Simulation summary

Formula & Symmetry & Theory & Average volume per atom [Å3/atom] \\
\hline
tetragonal ZnCdSe2 & P-4m2, #115 & LDA & 24.2 \\